First-principles data

Ni8V (space group I4/mmm, #139); r²SCAN; density of states within about 0.2 eV of the Fermi level: 0.944 states/eV per atom; spin polarisation near the Fermi level: -60.63 %; largest spin moment on one atom: 0.491 μB
Al3V4 (space group I4/mmm, #139); SCAN; density of states within about 0.2 eV of the Fermi level: 0.555 states/eV per atom
Ru2Mo (space group C2/m, #12), +3% axial strain along [100] at fixed cross-section; AM05; density of states within about 0.2 eV of the Fermi level: 0.854 states/eV per atom; energy relative to the unstrained cell: 20.33 meV/atom; uniaxial stress, positive in tension: 14.76 GPa
Ni2AgCu3 (space group P4/mmm); GGA-PBEsol; density of states within about 0.2 eV of the Fermi level: 0.944 states/eV per atom; shear modulus (Hill average): 49.81 GPa; Young's modulus (Hill average): 136.4 GPa; elastic constant C11: 245.2 GPa; elastic constant C12: 110.8 GPa; elastic constant C13: 166.1 GPa